Simulation summary

Q: What does HISS give for Al<sub>5</sub>Ag<sub>3</sub> in P4mm?
A: The density of states within about 0.4 eV of the Fermi level is 0.249 states/eV per atom.

Q: What does r2SCAN+rVV10 give for a neutral Y vacancy in Y3RuGa3Ge2 in P31m (27-atom cell)?
A: The density of states within about 0.4 eV of the Fermi level is 0.390 states/eV per atom.

Q: What does vdW-DF-cx give for NiPt<sub>3</sub>Co<sub>2</sub> in P4/mmm?
A: The density of states within about 0.4 eV of the Fermi level is 1.280 states/eV per atom, the spin polarisation near the Fermi level is -41.30 % and the largest spin moment on one atom is 1.871 μB.

Q: What does HSE06 give for the Sb<sub>Sn</sub> defect in ordered Sn<sub>0.25</sub>Ge<sub>0.75</sub> in I-42d (1 out of 8)?
A: The density of states within about 0.4 eV of the Fermi level is 0.137 states/eV per atom.

Task: estimate the PBEsol result for the Se<sub>In</sub><sup>0</sup> defect in SnInSe<sub>3</sub> in P-1 (supercell of 30 atoms).
Answer: density of states within about 0.4 eV of the Fermi level 0.263 states/eV per atom

Q: What does LDA give for S substituting for O (site 3 of 3) in Ca6O5F in C2/m (1 in 15)?
A: The density of states within about 0.4 eV of the Fermi level is 0.199 states/eV per atom.

Q: What does r2SCAN+SOC give for AuBaSbSe<sub>3</sub> in P2<sub>1</sub>/m?
A: The density of states within about 0.4 eV of the Fermi level is 0.106 states/eV per atom.

Task: estimate the r2SCAN result for the Ti<sub>Hf</sub> defect in Pd<sub>9</sub>Hf<sub>2</sub>La in P4/mmm (1 out of 4).
Answer: density of states within about 0.4 eV of the Fermi level 0.157 states/eV per atom

Task: estimate the PBEsol result for CrWB in Immm.
Answer: density of states within about 0.4 eV of the Fermi level 0.515 states/eV per atom

Q: What does PBEsol give for the Sn<sub>i</sub><sup>0</sup> defect in SnZr<sub>3</sub>Te<sub>8</sub> in P6<sub>3</sub>mc (supercell of 24 atoms)?
A: The density of states within about 0.4 eV of the Fermi level is 0.412 states/eV per atom.

Task: estimate the r2SCAN result for the Tl<sub>Ga</sub> defect (5-fold site) in Ga<sub>3</sub>In<sub>4</sub>Sr in P4/mmm (1 out of 12).
Answer: density of states within about 0.4 eV of the Fermi level 0.320 states/eV per atom

Q: What does r2SCAN give for Sn substituting for Si in ScPdSi in Pnma (1 in 8)?
A: The density of states within about 0.4 eV of the Fermi level is 0.471 states/eV per atom.

Q: What does r2SCAN give for Nb substituting for Ta in TaVMo6 in P4/mmm (1 in 4)?
A: The density of states within about 0.4 eV of the Fermi level is 0.501 states/eV per atom.

Task: estimate the LDA result for the Au<sub>Ru</sub> defect in Sn<sub>2</sub>Ru in I4/mcm (1 out of 8).
Answer: density of states within about 0.4 eV of the Fermi level 0.565 states/eV per atom

Task: estimate the HSE06 result for the V<sub>Ti</sub><sup>0</sup> defect (next to 8 Al and 4 Ti) in Al<sub>10</sub>Nb<sub>3</sub>Ti<sub>3</sub> in Cmmm (supercell of 32 atoms).
Answer: density of states within about 0.4 eV of the Fermi level 0.405 states/eV per atom

Q: What does mTASK give for AuRh<sub>3</sub>Y<sub>4</sub> in P4/mmm?
A: The density of states within about 0.4 eV of the Fermi level is 0.488 states/eV per atom.

Task: estimate the r2SCAN-L result for SrCuO2 in Cmcm.
Answer: density of states within about 0.4 eV of the Fermi level 0.183 states/eV per atom

Q: What does r2SCAN give for LaYAl2 in Fm-3m?
A: The density of states within about 0.4 eV of the Fermi level is 0.392 states/eV per atom.

Task: estimate the r2SCAN result for CaScPt2Al in I-4m2.
Answer: density of states within about 0.4 eV of the Fermi level 0.527 states/eV per atom

Task: estimate the r2SCAN+rVV10 result for HfZrTa2Te8 in P-3m1.
Answer: density of states within about 0.4 eV of the Fermi level 0.434 states/eV per atom

Q: What does OFR2 give for Sn substituting for Zn in Mg4NiZn in Fmmm (1 in 4)?
A: The density of states within about 0.4 eV of the Fermi level is 0.400 states/eV per atom.

Q: What does WC give for the Nb<sub>W</sub><sup>0</sup> defect in WNbTiN<sub>3</sub> in P3m1 (supercell of 24 atoms)?
A: The density of states within about 0.4 eV of the Fermi level is 0.320 states/eV per atom.

Q: What does PBEsol give for the V<sub>Zn</sub><sup>0</sup> defect (next to 7 Ca, 1 Sr and 6 Zn) in Zn<sub>6</sub>Ca<sub>5</sub>Sr in C2/m (supercell of 36 atoms)?
A: The density of states within about 0.4 eV of the Fermi level is 0.689 states/eV per atom.

Task: estimate the rVV10 result for Al<sub>2</sub>CuNiRu<sub>2</sub> in P4mm.
Answer: density of states within about 0.4 eV of the Fermi level 0.910 states/eV per atom

Task: estimate the SOGGA result for the Sc<sub>Au</sub> defect in body-centered cubic gold (1 out of 32).
Answer: density of states within about 0.4 eV of the Fermi level 0.278 states/eV per atom

Task: estimate the r2SCAN result for the Ca<sub>In</sub><sup>0</sup> defect in InCaGe in P6<sub>3</sub>/mmc (supercell of 36 atoms).
Answer: density of states within about 0.4 eV of the Fermi level 0.149 states/eV per atom

Q: What does LDA give for the Si<sub>Au</sub> defect in fluorite-type In<sub>2</sub>Au (1 out of 8)?
A: The density of states within about 0.4 eV of the Fermi level is 0.342 states/eV per atom.

Q: What does BEEF-vdW give for TaMoAs4 in Cm?
A: The density of states within about 0.4 eV of the Fermi level is 0.456 states/eV per atom.

Task: estimate the EV93 result for the Bi<sub>Ge</sub> defect (site 1 of 5) in Sn<sub>3</sub>Si<sub>3</sub>CGe<sub>5</sub> in Cm (1 out of 15).
Answer: density of states within about 0.4 eV of the Fermi level 0.141 states/eV per atom

Task: estimate the AM05 result for Ir<sub>2</sub>Si in Pnma.
Answer: density of states within about 0.4 eV of the Fermi level 0.490 states/eV per atom

Task: estimate the EV93 result for the V<sub>O</sub><sup>0</sup> defect (site 2 of 3) in Ir<sub>3</sub>Ba<sub>2</sub>O<sub>8</sub> in C2/m (supercell of 26 atoms) (remark: doubtful: the average over energy may be far from the value at the Fermi level itself, and can even change the other way).
Answer: density of states within about 0.4 eV of the Fermi level 0.477 states/eV per atom

Q: What does HSE06 give for Ag<sub>4</sub>Cu<sub>4</sub>Rh in I4/mmm?
A: The density of states within about 0.4 eV of the Fermi level is 0.282 states/eV per atom and the energy of mixing from RhCu8 and RhAg8 in the I4/mmm structure is 81.10 meV/atom.